DFT results

Formula & System & Theory & Remark & Oxygen-17 quadrupolar coupling C_Q [MHz] & Quadrupolar asymmetry parameter η$_{Q}$ \\
\hline
reduced-density amorphous InGaZnO$_{4}$ (ρ = 4.75 g cm⁻³) & O atom (neighbours Ga at 1.82 Å (which has 3 O), Zn at 1.94 Å (4 O), In at 2.07 Å (5 O); 2.84 Å from the defect) at an O vacancy (charge 0; the missing O was bonded to 2 In and 1 Ga; nearest metals In at 1.7 Å, Ga at 1.7 Å, In at 1.8 Å, Zn at 3.4 Å and In at 3.8 Å) & LAK on r²SCAN geometries & such values missed their lab check; a learned potential made the glass & 4.24 & 0.85 \\